Computed values

* LiCa3AsO6 in R-3c, element: Ca: r²SCAN, harmonic one-dimensional root-mean-square displacement of calcium at 298 K from r2SCAN 0.074 Å